{"formula": "TiGeC2", "sg": "P63mc", "case": "+0.8% biaxial strain in the (0001) plane", "xc": "PET-OMat-S+D3(BJ) (machine-learned potential)", "lowest optical-branch frequency at the BZ center (negative for an imaginary mode) [cm-1]": 78.49}
{"formula": "Ga2B3P5", "sg": "Imm2", "case": "uniaxially strained by +2.4% along [001], zero transverse strain", "xc": "HSE06@PBE", "calculated direct band gap [eV]": 1.582}
{"formula": "K2CdSiSe4", "sg": "I-4", "case": "uniaxial strain ε = +1% along [110]", "xc": "GGA-PBE", "lowest optical-branch frequency at the BZ center (negative for an imaginary mode) [cm-1]": 35.10}
{"formula": "HfTi3N2", "sg": "Amm2", "case": "+0.5% uniaxial strain along [010]", "xc": "GGA-PBEsol", "density of electronic states g(E) within roughly 0.2 eV on either side of the Fermi level [states/eV per atom]": 0.475, "energy difference ΔE with respect to the unstrained lattice [meV atom⁻¹]": 0.300, "uniaxial normal stress (compression negative) [GPa]": 1.752}
{"formula": "zinc-blende SiGe", "sg": "F-43m", "xc": "PET-OMat-S (machine-learned potential)", "modulus of rigidity (Hill average) [GPa]": 53.24, "Hill Young's modulus EH [GPa]": 128.3, "ΔE relative to P3m1 [meV atom⁻¹]": -1.32, "Poisson's ratio (Hill)": 0.205, "calculated Vickers hardness (empirical relation) [GPa]": 8.039, "longitudinal acoustic velocity (polycrystalline average) [km/s]": 6.135}
{"formula": "GaAlNSb", "sg": "Pmm2", "xc": "PET-OMat-S (machine-learned potential)", "modulus of rigidity (Hill average) [GPa]": 25.12, "Hill Young's modulus EH [GPa]": 66.97, "Poisson's ratio (Hill)": 0.333, "longitudinal acoustic velocity (polycrystalline average) [km/s]": 4.442, "polycrystalline shear wave velocity [km/s]": 2.223, "Debye temperature derived from elastic moduli [K]": 278.3}
{"formula": "CuSnO2", "case": "sheet, isotropic in-plane strain of +0.75%", "xc": "GGA-PBEsol", "energy difference ΔE with respect to the unstrained lattice [meV atom⁻¹]": 1.248, "average in-plane stress σ2D (+ tensile, − compressive) [N/m]": 0.819}
{"formula": "InSbCl3I3", "sg": "P3", "xc": "PBE+D3(BJ)", "low-frequency dielectric constant": 15}
{"formula": "NbTiN2", "sg": "P-6", "xc": "SevenNet-l3i5 (machine-learned potential)", "remark": "without LO-TO splitting", "highest optical phonon frequency at Γ [cm-1]": 623}
{"formula": "Ca2SnPBr3", "sg": "P4/mmm", "case": "uniaxially strained by +1.5% along [100], zero transverse strain", "xc": "r²SCAN", "avg. NN distance rNN [Å]": 2.939, "distance from bromine to the closest atom in its first coordination shell [Å]": 2.934, "largest Br–ligand distance in the first coordination shell [Å]": 3.015}
{"formula": "Ca3Ti2SnO9", "sg": "Amm2", "xc": "MACE-MPA-0 (machine-learned potential)", "incompressibility [GPa]": 96}
{"formula": "ScGa3N4", "sg": "Pm-3m", "xc": "PBE0", "calculated direct band gap [eV]": 2.040}
{"formula": "NbMo5", "sg": "Cmmm", "case": "under biaxial strain of +2% in the (001) plane", "xc": "GGA-PBEsol", "volume per atom [A^3/atom]": 16}
{"formula": "CuAuO2", "sg": "R-3m", "case": "at 4 GPa", "xc": "GGA-PBE", "net magnetization [μB/atom]": 0.3}
{"formula": "manganese dioxide", "sg": "Pnnm", "xc": "GGA-PBEsol", "net magnetization [μB/atom]": 0.0}
{"formula": "VWN2", "sg": "P63/mmc", "xc": "AM05", "density of electronic states g(E) within roughly 0.2 eV on either side of the Fermi level [states/eV per atom]": 0.276}